- hexagonal molybdenum ditelluride: DSH calculated width of the largest electronic gap close to E_F 1.170 eV, calculated HOMO-LUMO gap 1.170 eV; vs observed: band gap 1.0 eV (single crystal, resistivity versus temperature)
- ZrMo2O8 (C2/c), Ta substituting for Zr, 1 in 4: HSE06 calculated width of the largest electronic gap close to E_F 3.477 eV, calculated HOMO-LUMO gap 0.083 eV, net μ_spin per cell 1 μB, largest single-site spin moment (m_max) 0.221 μB
- tetragonal Fr₂NiO₂ (I4/mmm), N dopant on an O site (N_O), sublattice concentration 1/10: sX-LDA (remark: doubtful) calculated width of the largest electronic gap close to E_F 1.662 eV, calculated HOMO-LUMO gap 1.662 eV, net μ_spin per cell 9 μB, largest single-site spin moment (m_max) 1.652 μB
- monoclinic ordered GaTe₀.₅S₀.₅ (Cm), Si dopant on a Ga site (Si_Ga) (site 1 of 6), sublattice concentration 1/18: HSE06+D3(BJ) calculated width of the largest electronic gap close to E_F 1.520 eV, calculated HOMO-LUMO gap 0.000 eV
- monoclinic ordered W₀.₂₅Mo₀.₇₅S₁.₇₅Te₀.₂₅ (Pm): r2SCAN+D3(BJ) calculated width of the largest electronic gap close to E_F 0.656 eV, calculated HOMO-LUMO gap 0.656 eV
- cubic PbPdTi (F-43m): DD-r2SCANH calculated width of the largest electronic gap close to E_F 0.574 eV, calculated HOMO-LUMO gap 0.574 eV
- orthorhombic Mn₃Rb₂Se₄ (Ibam), neutral Mn vacancy (V_Mn) (site 1 of 2), 36-site supercell: r2SCAN (remark: not the ground state) calculated width of the largest electronic gap close to E_F 1.178 eV, calculated HOMO-LUMO gap 0.000 eV
- rhombohedral As₂B₇P₃Sb₂ (R3m), Bi dopant on a Sb site (Bi_Sb) (site 2 of 2), sublattice concentration 1/8: optB88-vdW calculated width of the largest electronic gap close to E_F 0.265 eV, calculated HOMO-LUMO gap 0.265 eV
- Ba2BiInSe5 (Cmc21), Ti substituting for Bi, 16.7% Ti: r2SCAN (remark: doubtful) calculated width of the largest electronic gap close to E_F 0.965 eV; vs observed: undoped Ba2BiInSe5 (Cmc21): optical gap 1.4 eV (powder, 298 K, diffuse reflectance)
- orthorhombic O₄RhScZn (Imma), neutral Zn vacancy (V_Zn), 28-site supercell: PBEsol (remark: doubtful: the moment doesn't fit the electron count, so bands are partly filled on this k-mesh) calculated width of the largest electronic gap close to E_F 0.758 eV, calculated HOMO-LUMO gap 0.000 eV
- monoclinic ordered InP₀.₁₂₅As₀.₈₇₅ (Cm): r2SCANh calculated width of the largest electronic gap close to E_F 0.715 eV, calculated HOMO-LUMO gap 0.715 eV
- tetragonal magnesium aluminate (I4₁/amd), Mn dopant on a Mg site (Mn_Mg), sublattice concentration 1/4: HSE06 calculated width of the largest electronic gap close to E_F 5.031 eV, calculated HOMO-LUMO gap 5.031 eV, net μ_spin per cell 5 μB, largest single-site spin moment (m_max) 4.509 μB
- orthorhombic lanthanum tantalate (Cmc2₁), Sb dopant on a Ta site (Sb_Ta), sublattice concentration 1/4: DD-RSH-CAM calculated width of the largest electronic gap close to E_F 6.529 eV, calculated HOMO-LUMO gap 6.529 eV
- trigonal ordered In₀.₂₅Ga₀.₇₅Te₀.₇₅S₀.₂₅ (P3m1), neutral Te self-interstitial (Teᵢ), 32-site supercell: SOGGA11-X calculated width of the largest electronic gap close to E_F 2.534 eV, calculated HOMO-LUMO gap 2.534 eV
- Sc3PdAg3O8 (C2/m): PBE0 calculated width of the largest electronic gap close to E_F 2.967 eV, calculated HOMO-LUMO gap 2.967 eV
- monoclinic Bi₂O₄Zn (C2/m), Ge dopant on a Bi site (Ge_Bi), sublattice concentration 1/8: HSE06 calculated width of the largest electronic gap close to E_F 1.912 eV, calculated HOMO-LUMO gap 1.912 eV, net μ_spin per cell 1 μB, largest single-site spin moment (m_max) 0.161 μB